DFT results

When CdZn2S2Te (P3m1) is calculated with mBJ, the electron band mass is 0.24 mₑ.
We ran r2SCAN on CdZn3SSe3 (Cm) and found that its electron band mass is 0.13 mₑ.
We ran LDA on ordered Cd0.25Zn0.75Se0.25Te0.75 (No. 160) and found that its electron band mass is 0.06 mₑ.
When BaN4Si2Zn (No. 82) is calculated with r2SCAN, the electron band mass is 0.32 mₑ.
We ran PBEsol on ordered CsNa1.5Li0.5P (No. 6) and found that its electron band mass is 0.15 mₑ.
We ran HLE17 on KPSn (No. 160) and found that its electron band mass is 0.18 mₑ.
When Nb3O10V (No. 6) is calculated with r²SCAN+D3(BJ), the electron band mass is 2.19 mₑ.
When GaO5SSbZn2 (No. 1) is calculated with HLE17, the electron band mass is 0.23 mₑ.
We ran LDA on CuS4Sb (No. 15) (remark: doubtful: the gap is so narrow that the bands may be inverted) and found that its electron band mass is 0.63 mₑ.
We ran MVS on GeO8Pb3 (No. 148) (remark: doubtful: the gap is so narrow that the bands may be inverted) and found that its electron band mass is 0.13 mₑ.
We ran MS1 on HfO4Zn2 (No. 55) and found that its electron band mass is 0.31 mₑ.
We ran HLE16 on Ag2FrRbTe2 (No. 164) and found that its electron band mass is 0.19 mₑ.
We ran r2SCAN on Ca2AlBiO6 (I4/m) and found that its electron band mass is 0.41 mₑ.
We ran HSE06 on Cd3PFI2 (Pm) and found that its electron band mass is 0.24 mₑ.
We ran HISS on BeGeHgS4 (No. 82) and found that its electron band mass is 0.23 mₑ.
We ran PBEsol on BaHMgSb (No. 156) and found that its electron band mass is 0.26 mₑ.
When Hf2PtS3Se3 (No. 156) is calculated with vdW-DF-C09, the electron band mass is 0.44 mₑ.
We ran HSE06 on AsBa2Br2SbSr2 (No. 10) (remark: doubtful) and found that its electron band mass is 0.43 mₑ.
We ran BEEF-vdW on Ba2MgO3 (No. 71) and found that its electron band mass is 0.55 mₑ.
When GaGeNaO4 (No. 82) is calculated with r²SCAN+rVV10, the electron band mass is 0.41 mₑ.
When Ca2SrHf2O7 (I4/mmm) is calculated with HLE16, the electron band mass is 0.63 mₑ.
When KRb2F3 (I4/mmm) is calculated with LDA (remark: doubtful: it relaxed to a cell whose proportions differ from the given one's by over 8%), the electron band mass is 0.61 mₑ.
We ran SCAN+rVV10 on CsN3 (No. 166) and found that its electron band mass is 0.80 mₑ.
We ran LDA on BaSrCa2Zn2Te6 (Amm2) and found that its electron band mass is 0.34 mₑ.